formula & functional & remark & result & observed \\
\hline
P6$_3$/mmc Os (10$\bar{1}$0)/I4/mmm Sr$_4$As$_2$O (110) stack & r²SCAN+rVV10 with HSE06 band edges & this method failed a lab check: a barrier's change between two metals on one substrate & E$_c$ − E$_F$ at the interface 0.260 eV; E$_F$ − E$_v$ at the interface 1.49 eV & - \\
Pnnm NiSb$_2$ (010)/Pnma BaCu$_2$Se$_2$ (001) stack & r²SCAN+rVV10 with HSE06 band edges & this method failed a lab check: a barrier's change between two metals on one substrate & E$_c$ − E$_F$ at the interface 1.14 eV; E$_F$ − E$_v$ at the interface 0.550 eV & - \\
Sb(0001) on ZrO2(−111) (baddeleyite structure) & r²SCAN+rVV10 with HSE06 band edges & - & E$_c$ − E$_F$ at the interface 1.52 eV & - \\
Fm$\bar{3}$m Ag (100)/Pnma Mg$_2$SiO$_4$ (100) stack & r²SCAN+rVV10 with HSE06 band edges & this method failed a lab check: a barrier's change between two metals on one substrate & E$_c$ − E$_F$ at the interface 3.38 eV; E$_F$ − E$_v$ at the interface 3.40 eV & - \\
P6$_3$/mmc Ti$_3$Al (0001)/I4/mmm Ba$_2$SnO$_4$ (001) stack & r²SCAN+rVV10 with HSE06 band edges & this method failed a lab check: a barrier's change between two metals on one substrate & E$_c$ − E$_F$ at the interface 0.995 eV; E$_F$ − E$_v$ at the interface 3.43 eV & - \\
Fm$\bar{3}$m Cu (111)/I$\bar{4}$2d CuGaSe$_2$ (101) stack & r²SCAN+rVV10 with HSE06 band edges & this method failed a lab check: a barrier's change between two metals on one substrate & E$_c$ − E$_F$ at the interface 0.611 eV; E$_F$ − E$_v$ at the interface 0.753 eV & Cu on CuGaSe2: Schottky barrier for holes = 0.6 eV (effective, ideality factor 3.0, I/V) \\
AlGaAs$_2$ (001) contacted by Al & r²SCAN with HSE06 band edges & this method failed a lab check: a barrier's change between two contacts on one III–V crystal; this method failed a lab check: a barrier's change between two nitrides or other such compounds on Si or Ge & E$_c$ − E$_F$ at the interface 0.962 eV; E$_F$ − E$_v$ at the interface 0.777 eV & - \\
1L SnS$_2$/TiN (110) & r²SCAN+rVV10 with HSE06 band edges & the sheet didn't stay whole; this method failed a lab check: a barrier's change between two contacts, against spectra & E$_c$ − E$_F$ at the interface 0.407 eV; E$_F$ − E$_v$ at the interface 2.06 eV & - \\
Pm$\bar{3}$m ScAl$_3$ (111)/P6$_3$/mmc LiNbO$_2$ (0001) stack & r²SCAN+rVV10 with HSE06 band edges & this method failed a lab check: a barrier's change between two metals on one substrate & E$_c$ − E$_F$ at the interface 2.20 eV; E$_F$ − E$_v$ at the interface 0.160 eV & - \\
Fm$\bar{3}$m Cu (111)/R$\bar{3}$ CaPtF$_6$ (12$\bar{3}$2) stack & r²SCAN+rVV10 with HSE06 band edges & this method failed a lab check: a barrier's change between two metals on one substrate & E$_c$ − E$_F$ at the interface 1.46 eV; E$_F$ − E$_v$ at the interface 3.18 eV & - \\
Fm$\bar{3}$m Ag (111)/C2/c SrSiO$_3$ (10$\bar{1}$) stack & r²SCAN+rVV10 with HSE06 band edges & this method failed a lab check: a barrier's change between two metals on one substrate & E$_c$ − E$_F$ at the interface 2.35 eV; E$_F$ − E$_v$ at the interface 4.11 eV & - \\
I4/mmm NbGa$_3$ (112)/P2/c YTaO$_4$ (001) stack & r²SCAN+rVV10 with HSE06 band edges & this method failed a lab check: a barrier's change between two metals on one substrate & E$_c$ − E$_F$ at the interface 1.51 eV; E$_F$ − E$_v$ at the interface 4.13 eV & - \\
P6$_3$/mmc Mo$_2$GaC (0001)/Immm K$_2$PtS$_2$ (011) stack & r²SCAN+rVV10 with HSE06 band edges & this method failed a lab check: a barrier's change between two metals on one substrate & E$_c$ − E$_F$ at the interface 0.296 eV; E$_F$ − E$_v$ at the interface 2.11 eV & - \\
Im-3m K(100) on I-42m NiSi3P4(100), fit 2 & r²SCAN+rVV10 with HSE06 band edges & this method failed a lab check: a barrier's change between two metals on one substrate & E$_c$ − E$_F$ at the interface 0.625 eV; E$_F$ − E$_v$ at the interface 0.288 eV & - \\
AlP (001) contacted by CoAl & r²SCAN with HSE06 band edges & this method failed a lab check: a barrier's change between two contacts on one III–V crystal; this method failed a lab check: a barrier's change between two nitrides or other such compounds on Si or Ge & E$_c$ − E$_F$ at the interface 0.731 eV; E$_F$ − E$_v$ at the interface 1.53 eV & - \\
Fm-3m Au(100) on P213 FeSi(100) & r²SCAN+rVV10 with HSE06 band edges & this method failed a lab check: a barrier's change between two metals on one substrate & E$_c$ − E$_F$ at the interface 0.794 eV; E$_F$ − E$_v$ at the interface 0.662 eV & - \\
LiF (110) covered by Cd (0001) & r²SCAN+rVV10 with HSE06 band edges & - & E$_c$ − E$_F$ at the interface 5.62 eV & - \\
Fm-3m Cu(100) on I4/mmm SnF4(001) & r²SCAN+rVV10 with HSE06 band edges & this method failed a lab check: a barrier's change between two metals on one substrate & E$_c$ − E$_F$ at the interface -0.00753 eV; E$_F$ − E$_v$ at the interface 5.55 eV & - \\
Fm$\bar{3}$m TiN (100)/P4/nmm LaOF (001) stack & r²SCAN+rVV10 with HSE06 band edges & this method failed a lab check: a barrier's change between two metals on one substrate & E$_c$ − E$_F$ at the interface 1.94 eV; E$_F$ − E$_v$ at the interface 4.45 eV & - \\
Im$\bar{3}$m Ta (100)/I4/mmm OsAl$_2$ (001) stack, lattice match 2 & r²SCAN+rVV10 with HSE06 band edges & this method failed a lab check: a barrier's change between two metals on one substrate & E$_c$ − E$_F$ at the interface 0.582 eV; E$_F$ − E$_v$ at the interface 0.452 eV & - \\
Fm$\bar{3}$m Pt (100)/Pm$\bar{3}$m TlCl (100) stack & r²SCAN+rVV10 with HSE06 band edges & this method failed a lab check: a barrier's change between two metals on one substrate & E$_c$ − E$_F$ at the interface 1.10 eV; E$_F$ − E$_v$ at the interface 1.17 eV & - \\
Pm-3m NiAl(111) on R-3m RbLuO2(0001) & r²SCAN+rVV10 with HSE06 band edges & this method failed a lab check: a barrier's change between two metals on one substrate & E$_c$ − E$_F$ at the interface 4.42 eV; E$_F$ − E$_v$ at the interface 0.751 eV & - \\
Pnma NiGe (101)/I4/mmm Ca$_4$P$_2$O (001) stack, lattice match 2 & r²SCAN+rVV10 with HSE06 band edges & this method failed a lab check: a barrier's change between two metals on one substrate & E$_c$ − E$_F$ at the interface 0.607 eV; E$_F$ − E$_v$ at the interface 1.43 eV & - \\
I4/mmm MoSi$_2$ (101)/F$\bar{4}$3m CdSe (110) stack & r²SCAN+rVV10 with HSE06 band edges & this method failed a lab check: a barrier's change between two metals on one substrate & E$_c$ − E$_F$ at the interface -0.374 eV; E$_F$ − E$_v$ at the interface 1.76 eV & - \\